First-principles data

With PBEsol, we obtain for In2PAs (P-4m2) (-0.8% biaxial strain in the (110) plane) a lowest q = 0 optical phonon frequency ν_opt (minus sign if imaginary) of 54.28 1/cm.